When Re on Al's site in wurtzite AlN (P63mc) (net spin 2 μB at charge +2 and 1 μB at charge +1) is calculated with DD-r2SCAN (remark: such barriers missed their lab check, and real ones can be far lower), the height of the crossing point above the initial-state minimum in the configuration coordinate diagram, hole capture at q = +1 is 1.76 eV and the Marcus hole-capture barrier, q = +1 is 1.40 eV.
When OH⁻-mediated Si–N bond breaking in the Si(OH)3-NHSiH3 cluster model of silicon nitride in water (no further explicit waters, etchant at 1 mol/L, associative path) is calculated with ωB97M-V/SMD//B3LYP-D4 (remark: this method missed its lab check; the change with temperature is unreliable; with so few waters the barrier may be far off; ωB97M-V's Si-N barriers are far below those from measured etch rates), the Gibbs free energy barrier at 80 °C (largest rise from the reactants or any preceding minimum) is 71.7 kJ mol⁻¹ and the log10 of the per-bond transition state theory rate in s⁻¹ at 80 °C in 1 M etchant is 2.3.
We ran r2SCAN meta-GGA on (111) cleavage of Pb (Fm-3m) (cut between atomic planes 2.88 Å apart) and found that its surface broken bond density Db is 27.8 per nm² and its elastic stiffness C′_33 (x′_3 along the plane normal) is 67 GPa.
When an O atom (neighbours In at 2.10 Å (which has 4 O), In at 2.17 Å (5 O), In at 2.24 Å (6 O), In at 2.41 Å (5 O); 2.57 Å from the defect) at an O vacancy (charge +2; the missing O was bonded to 3 In; nearest metals In at 2.2 Å, In at 2.4 Å, In at 2.6 Å, In at 3.0 Å and In at 3.4 Å) in amorphous In2O3 (a-In2O3) (1 eV broadening, energy scale calibrated to ZnO's measured peak) is calculated with r2SCAN with a full core hole (remark: such values missed their lab check; a learned potential made the glass), the O K-edge absorption onset at a cross section of 0.25 Mb is 531.48 eV, the E_centroid (O K-edge XAS, 528–548 eV) is 537.79 eV and the energy of the absorption maximum in the single-peaked O K-edge spectrum is 533.4 eV.
When a surface Hf atom (bonded to 6 O, and to F of the adsorbate; 1.1 Å below the adsorbate-free surface's top heavy atom) beside intact adsorbed ClF3 on pristine (-111) facet of m-HfO2 (coverage 0.76 per nm²) is calculated with HSE06 ΔSCF on r2SCAN+rVV10 geometries (remark: its lab check passed, but had no case like this; its calibration, in a metal, may not carry over; at best metastable, as a reacted form is lower; less sure for a transition metal in a compound), the Hf 4f7/2 core ionization energy (relative to the vacuum level of the surface with no adsorbate, calibrated using one experimental peak) is 21.85 eV.
When the reaction Ni(CH3CH(CH2)CH3)(tmeda)Cl* → Ni(tmeda)Cl* + CH3CH(CH2)CH3* on Al-terminated NiAl(100) (tmeda: tetramethylethylenediamine) is calculated with r2SCAN+rVV10//rev-vdW-DF2 (remark: the same calculation in rev-vdW-DF2 missed its lab check; no saddle, as the path falls straight to the products; further bonds break past the saddle; the top lies below the separated reactants or products), the proposed-path barrier height above the adsorbed initial state is -0.39 eV.
When a Ga atom (bonded to 4 O; 3.74 Å from the defect) at an O vacancy with one H 2.5 Å away (charge -1; as H on metal; the missing O was bonded to 2 Ga and 2 Zn; the metals nearest to the vacant site are Zn at 1.6 Å, Ga at 2.1 Å, Ga at 2.2 Å, Zn at 2.4 Å and Ga at 3.6 Å) in amorphous GaZnO_x (Ga/Zn = 2/1) is calculated with r2SCAN meta-GGA (remark: such values missed their lab check; a learned potential made the glass; metals trap two of the electrons; the sign means little, as η is near 1), the ⁷¹Ga C_Q is 13.7 MHz and the electric field gradient asymmetry parameter is 0.91.
When the ligand transfer F* + HBr → Br* + HF, which hands Br to a top Si atom (originally bonded to 3 O and 1 F) on low-cristobalite SiO2(101) with 4.9 F per nm² (1.63 nm² cell) is calculated with r2SCAN+rVV10, the bromine-silicon distance in the transition-state geometry, for the bond that forms is 2.53 angstrom, the hydrogen-fluorine distance in the transition-state geometry, for the bond that forms is 1.11 angstrom, the hydrogen-bromine distance in the transition-state geometry, for the bond that breaks is 1.72 angstrom, the fluorine-silicon distance in the transition-state geometry, for the bond that breaks is 1.86 angstrom and the minimum possible magnitude of the TS imaginary frequency is 366 cm-1.
When an O atom (bonded to 3 In; 2.75 Å from the defect) at interstitial H (charge -1; as a hydroxyl; nearest metals Ga at 2.5 Å, In at 2.6 Å, In at 2.7 Å, Ga at 2.8 Å and In at 3.5 Å) in amorphous In-Ga oxide (In:Ga = 2:1) is calculated with HSE06 on r2SCAN geometries (remark: such values missed their lab check; a learned potential made the glass; it may ionize in a larger cell; metals trap two of the electrons, and in HSE06 such forms are almost never as stable as charge +1), the ¹⁷O quadrupole coupling constant (C_Q) is 4.43 MHz.
We ran G0W0@ωB97X-D3(BJ)//ωB97X-D3(BJ) on gaseous RhCp(NMe3) (name: (cyclopentadienyl)(trimethylamine)rhodium) (remark: not checked against measurements) and found that its electron binding energy of occupied level 13, numbered downward from the highest with degenerate levels taken together is 12.4 eV, its electron binding energy of occupied level 14, numbered downward from the highest with degenerate levels taken together is 12.8 eV, its electron binding energy of occupied level 15, numbered downward from the highest with degenerate levels taken together is 13.1 eV, its electron binding energy of occupied level 16, numbered downward from the highest with degenerate levels taken together is 13.5 eV, its electron binding energy of occupied level 17, numbered downward from the highest with degenerate levels taken together is 13.9 eV and its electron binding energy of occupied level 18, numbered downward from the highest with degenerate levels taken together is 14.7 eV.
When solid Fe(C5F5)(C5H5) (C5F5 has SMILES Fc1c(F)c(F)[c-](F)c1F) (molecular crystal, space group P21/m, 2 formula units per primitive cell) is calculated with r2SCAN+rVV10//rev-vdW-DF2 (remark: the same calculation in rev-vdW-DF2 missed its lab check on differences between like compounds), the ΔE_sub (static, no vibrations) is 90.4 kJ mol⁻¹ and the latent heat of sublimation at 298 K is 85.2 kJ mol⁻¹.
When amorphous Ru50Zr50 with one Zr atom replaced by Pt (mean over sites) is calculated with r2SCAN meta-GGA (remark: a learned potential made the glass), the QTAIM charge of Pt is -1.16 e, the Bader volume of Pt is 21.6 Å^3, the magnetic moment of the platinum atom, m(Pt) is 0 Bohr magnetons and the distance between Pt and the closest atom is 2.73 angstrom.
When m-phase ZrO2 (P21/c) containing silicon at 3.12% and cerium at 3.12% of all cations (stress-free, one quasi-random Zr30SiCeO64 cell) is calculated with DFT (PBEsol) (remark: not checked against measurements), the average high-frequency dielectric constant ε∞ is 5.29.
We ran r2SCAN+rVV10 on rev-vdW-DF2 geometries on an ordered monolayer of the amine C10H6F17N (R-NH2 → RNH2*, R = 1H,1H,2H,2H-perfluorodecyl) on bare (111)-oriented palladium surface (3.05 molecules per nm², 1 per cell) (remark: not checked against measurements; r2SCAN+rVV10's magnetism here may be an artefact) and found that its grafting energy per molecule from the vapour onto the ungrafted surface (favourable when negative) is -2.06 eV and its bare-substrate work function is 5.34 eV.
When Si(110), with one H on each top Si atom, after replacing 9.6 H per nm² by I (1.25 nm² cell) is calculated with r2SCAN+rVV10 (remark: a rebuilt layer, which a real surface needn't reach), the pre-modification mean Bader charge of surface Si that becomes bonded to 1 added I is 0.50 e, the initial mean bond distance to back-bonded Si neighbors, intact bonds, for surface Si that takes up 1 added I is 2.347 angstrom and the average backbond length to Si after the modification for surface Si bound to 1 of the added I (intact backbonds only) is 2.344 angstrom.
We ran DFT (PBEsol) on the band of the Ru-C stretch of C bonded to O and Ru (one mode per cell) at the reacting site after the step CoCp(CO)2 → Co(C5H5)(CO)* + CO* on Ru(0001) with no preadsorbed species (1.0 nm² cell) (remark: not checked against measurements; the product may have lower forms) and found that its IIR per cell (E ⊥ surface) is 1.3 km/mol.